Simulation summary

Within PBEsol+SOC, FeCo3Cd4 (P4/mmm, #123) is found to have an average DOS within approximately ±0.2 eV of the Fermi level of 1.600 states/eV per atom, a largest atomic spin magnetic moment of 2.593 Bohr magnetons and a magnitude of the largest atomic orbital magnetic moment of 0.118 Bohr magnetons. Within HSEsol, D022 vanadium trialuminide (+1.2% shear strain between [100] and [001]) is found to have an average DOS within approximately ±0.2 eV of the Fermi level of 0.117 states/eV per atom. Within MVS, Mn3Pt4Cu (P4/mmm, #123) (remark: not the ground state) is found to have an average DOS within approximately ±0.2 eV of the Fermi level of 0.320 states/eV per atom, a spin polarization near EF of -26.70 % and a largest atomic spin magnetic moment of 4.108 Bohr magnetons. Ba2AuIn7 (P-4m2) was studied in WC+SOC (remark: doubtful), where its average DOS within approximately ±0.2 eV of the Fermi level equals 0.358 states/eV per atom. Ta4TiPt3 (Cmmm, #65) was studied in GAM, where its average DOS within approximately ±0.2 eV of the Fermi level equals 0.797 states/eV per atom. Within HSE12s, Fe2Co3PtNi2 (Pmm2, #25) (remark: doubtful: the cell isn't fully relaxed) is found to have an average DOS within approximately ±0.2 eV of the Fermi level of 0.237 states/eV per atom, a spin polarization near EF of -21.77 % and a largest atomic spin magnetic moment of 3.602 Bohr magnetons. Within LDA, Ga2Al2N3P (R3m) (+0.5% biaxial strain in the (0001) plane) is found to have an average DOS within approximately ±0.2 eV of the Fermi level of 0.083 states/eV per atom. RhCo (C2/m, #12) was studied in r2SCAN, where its average DOS within approximately ±0.2 eV of the Fermi level equals 1.050 states/eV per atom, its mean Fermi speed equals 3.355 10⁵ m/s, its spin polarization near EF equals -42.59 % and its largest atomic spin magnetic moment equals 2.085 Bohr magnetons. CoAgInBi (Pmn21, #31) (-2.25% uniaxial strain along [100], other dimensions held) was studied in TM, where its average DOS within approximately ±0.2 eV of the Fermi level equals 0.576 states/eV per atom. Ge2MoTe4 (C2/m, #12) was studied in r2SCAN, where its average DOS within approximately ±0.2 eV of the Fermi level equals 0.327 states/eV per atom. Within r2SCAN, AuAg2S2 (C2/m, #12) is found to have an average DOS within approximately ±0.2 eV of the Fermi level of 0.143 states/eV per atom. Mn2CoPb3 (Cmmm, #65) was studied in TASK, where its average DOS within approximately ±0.2 eV of the Fermi level equals 0.438 states/eV per atom, its spin polarization near EF equals -16.11 % and its largest atomic spin magnetic moment equals 3.838 Bohr magnetons. MgGe2 (R-3m, #166) was studied in PBEsol, where its average DOS within approximately ±0.2 eV of the Fermi level equals 0.266 states/eV per atom, its mean Fermi speed equals 7.897 10⁵ m/s, its isotropic shear modulus μ (Hill approximation) equals 28.67 GPa, its VRH-averaged elastic modulus E equals 73.50 GPa, its elastic stiffness c11 equals 103.7 GPa and its elastic stiffness c12 equals 32.49 GPa. Within WC, L12 Pt3Sn is found to have an average DOS within approximately ±0.2 eV of the Fermi level of 0.309 states/eV per atom and a mean Fermi speed of 3.033 10⁵ m/s. LaPdIn (P-6m2) was studied in PBEsol, where its average DOS within approximately ±0.2 eV of the Fermi level equals 0.761 states/eV per atom and its mean Fermi speed equals 4.335 10⁵ m/s. Within mBEEF, Sr3ScPt4 (P4/mmm, #123) (remark: doubtful) is found to have an average DOS within approximately ±0.2 eV of the Fermi level of 0.391 states/eV per atom.